DFT results

interstitial H in amorphous In-Sn-Zn oxide (In:Sn:Zn = 1:1:1), 150-atom sample no. 2, Fermi level at the conduction band minimum, against ½H2 by DD-PBE0 (remark: a learned potential made the glass; not checked against measurements) -> site-minimum formation energy, charge +1 -1.33 eV, formation energy E_f at the most favorable site for charge -1, with the -1 state restricted to the hydride 0.53 eV